[RPBE//rev-vdW-DF2] the reaction SiH2Cl2* → SiHCl2* + H* on Si-terminated TaSi2(10-12) precovered with 7.9 Br per nm², 1.53 nm² cell (remark: not checked against measurements; the surface itself rearranges; an adsorbed state may be short-lived; it may split as it lands; the layer rearranges into a higher form than its reference, and a lower one may exist; the layer has a lower arrangement that the search missed; may include a further rebuilding of the surface): surface reaction energy ΔE, each adsorbate in its own cell = 1.48 eV
[DD-PBE0 on HSE06 geometries] beta-silicon nitride in P63/m, P_Si–Ti_Si pair, charge -2, spin 1/2, about C1 symmetry, nucleus: Si with 4 N at 1.68 to 1.75 Å, 3.1 Å from the atom with the most spin, the higher in isotropic coupling's size of 2 such (remark: the isotropic part lacks core polarization): isotropic hyperfine constant a(²⁹Si) = -26.9 MHz, axial component b of the ²⁹Si hyperfine tensor (A∥ = a + 2b) = -1.47 MHz
[PBE0-D3(BJ)/SMD//B3LYP-D4] Ga-N bond breaking by HCl(aq) in GaN modeled as a GaCl2(H2O)-NH2 cluster, via initial addition of the incoming ligand to the metal, 1 M etchant as a preformed complex, 3 added explicit waters (remark: this method missed its lab check; the metal has fewer neighbors than in many solids, so may react far more easily than its film; the metal may hold too few waters; ωB97M-V's barriers on metals are below measured ones): Gibbs energy of activation at 25 °C taken as the largest increase from the reactants or any preceding minimum = 45.2 kJ mol⁻¹, log10(k_Eyring/s⁻¹) per bond at 25 °C with 1 mol/L pre-associated etchant = 4.9
[r²SCAN molecular dynamics] silicon (100) (clean p(2×2) asymmetric-dimer starting surface, HF uptake 6.8 nm⁻²), recoil ejection of F from the surface, kick along the outward normal to the F atom, which has 1 F-Si bond to the surface and is outermost, 1.18 nm² cell at 0 K, one trajectory after a recoil of 7.334 eV, the departing fragment being the kicked atoms with any ligands that hung on them, less any that have broken away: sphere-integrated spin magnetization of the escaping fragment at 6.5 fs = 0.00 μB, sphere-integrated spin magnetization of the escaping fragment at 14.32 fs = 0.00 μB, sphere-integrated spin magnetization of the escaping fragment at 23.31 fs = 0.00 μB, sphere-integrated spin magnetization of the escaping fragment at 39.81 fs = 0.00 μB
[rev-vdW-DF2] Al(dmap)(CH3)2 adsorbed on Al-terminated Ni2Al3(10-11), dmap: 1-dimethylamino-2-propoxide (remark: this method missed its lab check): ΔE_ads (negative for stable adsorption) = -1.58 eV, formation energy w.r.t. Al(s) + CH4(g) + H2O(g) + NH3(g) + H2(g) = 2.63 eV
[HSE06//r²SCAN+rVV10] a rearranged form of α-cristobalite SiO2(101) with NH2, after replacing 1.2 NH2 per nm² by F, 1.63 nm² cell (remark: the surface is metastable, as it has a lower form): energy of the highest occupied electronic state in the slab's upper half, with the vacuum level at zero = -6.92 eV, conduction band minimum of the slab's upper half relative to vacuum = -0.80 eV
[r²SCAN with HSE06 band edges] zircon (ZrSiO4), Pt_i center (remark: a lower state may be missing; spin-orbit coupling matters here, and is left out; less sure for a partly filled d or f shell; a charge may not be stable; the carriers may be the host's own; the host's gap may be too narrow): (−3/−2) triple acceptor level above the valence band = 6.25 eV, (−3/−2) triple acceptor level below the conduction band = 0.20 eV, (−4/−3) transition level above the valence band = 6.34 eV, (−4/−3) transition level below the conduction band = 0.10 eV
[r²SCAN+rVV10] bare Ta(110), surface Ta atom (bonded to 10 Ta, and to N of the adsorbate; level with the adsorbate-free surface's top heavy atom; one of 3 alike) beside the adsorbed product of the step NH2* → NH* + H* (earlier: NH2 is adsorbed alone), coverage 0.81 per nm² (remark: the product may have lower forms): smallest bonded Ta–Ta distance = 2.79 Å, longest Ta–Ta bond = 3.42 Å, r(Ta_surf–N_ads) = 2.07 Å
[DFT-PBEsol] Cu in Fm-3m, solute Ga on the (100) surface, unreconstructed, with the step along [011], on the vicinal (9 -1 1) surface with terraces 11.4 Å wide, one Ga per 7.6 Å of step, with Ga in place of a top-layer Cu atom in the terrace's middle (remark: converged only to about 0.04 eV): work-function shift Δφ with respect to the clean surface = -0.02 eV
[PBEsol on HSE06 geometries] GaAs (gallium arsenide), Co_i center, defect charge +1, spin quantum number 1, point symmetry close to -43m (Td): total net spin on arsenic atoms = 0.21 electrons, total net spin on cobalt atoms = 1.64 electrons, total net spin on gallium atoms = 0.14 electrons
[r²SCAN+rVV10] hydroxylated monoclinic HfO2(001), with 7.6 bridging OH per nm², band of the antisymmetric Hf-O stretch of OH bonded to two Hf (4 modes per cell) at the reacting site after the step O-H* + MoO2Cl2 → O-MoO2Cl* + HCl, 1.1 nm² cell (remark: such values missed their lab check in r2SCAN+rVV10; the product may have lower forms; less sure, as it couples to atoms that were held): harmonic frequency ω of the band's lowest-frequency mode = 499 cm⁻¹, position of the band's highest-lying mode in the harmonic approximation = 568 cm⁻¹
[HSE06 on r²SCAN geometries] amorphous oxide with a metal composition of In:Ga:Zn = 1:4:1, O atom (bonded to 3 Ga; 2.74 Å from the defect) at an O vacancy holding one H (charge -1; as H on metal; the missing O was bonded to 2 Ga and 1 Zn; nearest metals Zn at 1.6 Å, Ga at 1.7 Å, Ga at 1.9 Å, Ga at 3.2 Å and Ga at 3.2 Å) (remark: such values missed their lab check; a learned potential made the glass; metals trap two of the electrons, and in HSE06 such forms are almost never as stable as charge +1): ¹⁷O quadrupole coupling constant (C_Q) = 6.27 MHz